Computed values

underdense amorphous InGaZnO4 of density 4.75 g/cm³, metal with a share of the trapped electrons at interstitial H (charge -1; with two electrons trapped on metals) by HSE06 ΔSCF on r2SCAN geometries (remark: not checked against measurements; a learned potential made the glass; some sites may ionize in a larger cell; most sites include a lasting rearrangement of the glass; most sites are probably less stable than at charge +1) → Ga 2p XPS BE shift variability between sites where the probed atom is Ga (1 SD, n = 5) 0.27 eV